formula	system	functional	remark	result
dehydrated a-SiO2 (1.4 free OH nm⁻², strained and exposed Si)	reaction Ru(tmm)(CO)3 → Ru(tmm)(CO)2* + CO (Ru(tmm)(CO)3 = tricarbonyl(trimethylenemethane)ruthenium) at a full inhibitor layer of aniline (bound by aniline → C6H6N* + H*; 1.4 per nm²), cell footprint 1.45 nm², gas pressure set to 10 Pa	transition-state theory on ωB97M-V//r²SCAN+rVV10	not checked against measurements; an unconfirmed saddle; one patch of a glass that a learned potential made; the slab has a lower form; with estimated vibrations	decadic logarithm of the rate coefficient in s⁻¹ for reaction out of the adsorbed state at 250 °C -3.7
a free-standing (010) film of 6 cation layers cut from polar orthorhombic (Pca21) Hf0.5Zr0.5O2	polar axis c, Hf and Zr in alternate planes, at +1.5% biaxial strain, bare	r²SCAN+rVV10	not checked against measurements; it may have no barrier to the lower form; only metastable	mean metal–ligand bond distance ⟨d⟩ in metal layer 1 numbered from the surface and averaged over the two faces 2.080 Å; mean metal–ligand bond distance ⟨d⟩ in metal layer 2 numbered from the surface and averaged over the two faces 2.148 Å; mean metal–ligand bond distance ⟨d⟩ in metal layer 3 numbered from the surface and averaged over the two faces 2.155 Å
gas-phase reaction AlCl2F → AlCl2 + F	-	RPBE//PBE0-D3(BJ)	not checked against measurements	heat of reaction, ΔH, at 298 K 603.5 kJ/mol
acetylacetone (enol) adsorbed on bare anatase TiO2(101)	0.86 intact molecules per nm²	RPBE-D3//r²SCAN+rVV10	-	adsorbate binding energy Eb (more negative = stronger binding) -0.94 eV
bare Ru(0001)	reaction Ta(NMe2)5 → C10H29N5Ta* + H* (by C-H scission; Ta(NMe2)5 = pentakis(dimethylamido)tantalum) at a full inhibitor layer of bis(dimethylamino)dimethylsilane (bound by SiMe2(NMe2)2 → SiC6H17N2* + ½ H2; 1.9 per nm²), 1.57 nm² cell, gas at 10 Pa	transition-state theory on r²SCAN+rVV10	not checked against measurements; a product has no bond to the surface, and might desorb; an unconfirmed saddle; the inhibitors move aside, over an unknown barrier; with estimated vibrations	log10 kr (reverse reaction, kr in s⁻¹) at 250 °C 5.8
loss of one H atom from adsorbed CH3C(N)NCHO to the Cu(111) surface, leaving CH3C(N)NCO* and H*	-	harmonic transition-state theory on RPBE//rev-vdW-DF2	-	log10 k_fwd (s⁻¹) at 200 °C 6.1; log10 k_fwd (s⁻¹) at 300 °C 7.6; log10 k_fwd (s⁻¹) at 400 °C 8.6; 300 °C reverse rate constant per site at unit coverages, log10(k/s⁻¹) 6.6
β-Si3N4(0001) precovered with 6.0 F nm⁻² and 6.0 NH nm⁻², with a further 4.0 HF nm⁻² adsorbed	removal of one surface atom as SiF4(g), periodic surface cell, 1.50 nm² in area	rev-vdW-DF2//r²SCAN+rVV10	not checked against measurements; a rebuilt layer, which a real surface needn't reach; an upper bound	ΔE_rem (minimum over sites found, any ligands supplied by the surface) 2.04 eV
cyclo[C(CH2)CCHCHCH] adsorbed on Si-terminated ZrSi2(021) (axes c < a < b)	-	rev-vdW-DF2	-	sum of net atomic Bader charges over the adsorbate -1.81 e; adsorbate-induced work function change, one adsorbate per 0.92 nm² -0.85 eV; highest harmonic vibrational frequency of the adsorbate 3141 1/cm